First-principles data

compound, symmetry, case, functional, bulk modulus [GPa], lab value
CaNi2Ge2, #139, -, PET-OMAD-S (machine-learned potential), 93, -
MgHg2Te3, #156, -, LDA, 44, -
D022 vanadium trialuminide, -, -, PBEsol, 128, -
CoAgAl3, #156, -, PBEsol, 125, -
ordered Zn0.5Cd0.5Se, #8, -, PET-OMAD-S (machine-learned potential), 55, -
WNbC, #160, -, PBEsol, 274, -
ordered Sc0.25Ga0.5Al0.25N, #111, -, PBEsol, 176, -
Mg2Si, Fm-3m, -2.25% uniaxial strain along [110], PBEsol, 60, unstrained Mg2Si (Fm-3m): bulk modulus = 57 GPa